First-principles data

BEEF-vdW (VASP, free layers: 3, k points: 16, layers: 7) gives O/Ag(111) (ε = +0.5%) an energy of adsorption of oxygen at 1/4 ML surface coverage of -0.45 eV and a ΔΦ at 1/4 ML of 1.22 eV.

HSE06 (VASP) gives oxygen on a -1.3% strained zirconium (0001) surface with a layer of hafnium just beneath the top atomic layer an energy of adsorption of oxygen at 1/4 ML surface coverage of -6.10 eV and a ΔΦ at 1/4 ML of -0.25 eV.

BEEF-vdW (VASP, free layers: 2, k points: 12, layers: 4, spin orbit: False) predicts that oxygen on a monolayer of Al on Os on Ir(111) has an energy of adsorption of oxygen at 1/4 ML surface coverage of -4.66 eV and a ν_⊥(O) at 1/4 ML of 466 1/cm.

RPA (VASP, free layers: 2, layers: 4) predicts that the monolayer Pd/Pt(111) surface with adsorbed oxygen has an energy of adsorption of oxygen at 1/4 ML surface coverage of -1.29 eV and a differential adsorption energy of oxygen on going from 1/4 to 1/2 monolayer of -0.71 eV.

the mean of r2SCAN and BEEF-vdW gives the monolayer Al/Nb(110) surface with adsorbed oxygen an energy of adsorption of oxygen at 1/4 ML surface coverage of -4.33 eV, a ν_⊥(O) at 1/4 ML of 345 1/cm and an energy change ΔE for reversing the order of the top two layers beneath an oxygen adlayer of 0.28 eV per atom.

BEEF-vdW (Quantum ESPRESSO, free layers: 2, k points: 12, layers: 4) gives O/Pt(111) (ε = -1%) an energy of adsorption of oxygen at 1/4 ML surface coverage of -0.89 eV.

HSE06 (our DFT code) gives oxygen on a +2% strained nickel (111) surface with a layer of cobalt just beneath the top atomic layer an energy of adsorption of oxygen at 1/4 ML surface coverage of -2.31 eV and a ΔΦ at 1/4 ML of 1.46 eV.

HSE06 (our DFT code, free layers: 2, k points: 12, layers: 4) gives O/Pt(1 ML)/Ag/Au(111) an energy of adsorption of oxygen at 1/4 ML surface coverage of -1.53 eV, a differential adsorption energy of oxygen on going from 1/4 to 1/2 monolayer of -0.73 eV and a ΔΦ at 1/4 ML of -0.18 eV.

the mean of r2SCAN and BEEF-vdW predicts that O/Rh(111) (ε = +1.5%) has an energy of adsorption of oxygen at 1/4 ML surface coverage of -1.98 eV, a differential adsorption energy of oxygen on going from 1/4 to 1/2 monolayer of -1.63 eV, an energy of adsorption of additional oxygen from 1/2 up to 1 monolayer coverage of -0.91 eV, a ΔΦ at 1/4 ML of 0.52 eV, a ν_⊥(O) at 1/4 ML of 447 1/cm and an energy change ΔE for reversing the order of the top two layers beneath an oxygen adlayer of 0.00 eV per atom.

r2SCAN (VASP, four layers) predicts that oxygen on Sc(0001) at +3% strain has an energy of adsorption of oxygen at 1/4 ML surface coverage of -6.86 eV and a differential adsorption energy of oxygen on going from 1/4 to 1/2 monolayer of -6.75 eV.

HSE06 (our DFT code, free layers: 2, layers: 4) gives O/Tc(1 ML)/Ir/Re(0001) an energy of adsorption of oxygen at 1/4 ML surface coverage of -4.02 eV and a ΔΦ at 1/4 ML of -0.03 eV.

the mean of r2SCAN and BEEF-vdW predicts that the monolayer Tc/Ir(111) surface with adsorbed oxygen has an energy of adsorption of oxygen at 1/4 ML surface coverage of -3.74 eV, a differential adsorption energy of oxygen on going from 1/4 to 1/2 monolayer of -3.42 eV, an energy of adsorption of additional oxygen from 1/2 up to 1 monolayer coverage of -3.01 eV, a ΔΦ at 1/4 ML of 0.01 eV, a ν_⊥(O) at 1/4 ML of 504 1/cm and an energy change ΔE for reversing the order of the top two layers beneath an oxygen adlayer of 0.45 eV per atom.

BEEF-vdW (Quantum ESPRESSO, free layers: 2, k points: 12, layers: 4) gives O/Ni(111) (ε = +5%) an energy of adsorption of oxygen at 1/4 ML surface coverage of -2.41 eV.

r2SCAN (VASP, four layers) predicts that O/Rh(1 ML)/Ru/Os(0001) has an energy of adsorption of oxygen at 1/4 ML surface coverage of -2.10 eV and a ΔΦ at 1/4 ML of 0.47 eV.

the mean of r2SCAN and BEEF-vdW gives oxygen on a monolayer of Pt on Ag on Pd(111) an energy of adsorption of oxygen at 1/4 ML surface coverage of -1.02 eV, a differential adsorption energy of oxygen on going from 1/4 to 1/2 monolayer of -0.12 eV, an energy of adsorption of additional oxygen from 1/2 up to 1 monolayer coverage of 1.10 eV, a ΔΦ at 1/4 ML of -0.17 eV, a ν_⊥(O) at 1/4 ML of 459 1/cm and an energy change ΔE for reversing the order of the top two layers beneath an oxygen adlayer of 0.41 eV per atom.

PET-MAD (a learned potential) gives oxygen on a monolayer of Ni on Cu(111) at +7.5% strain an energy of adsorption of oxygen at 1/4 ML surface coverage of -4.26 eV, a differential adsorption energy of oxygen on going from 1/4 to 1/2 monolayer of -3.55 eV, an energy of adsorption of additional oxygen from 1/2 up to 1 monolayer coverage of -2.08 eV and a ν_⊥(O) at 1/4 ML of 411 1/cm.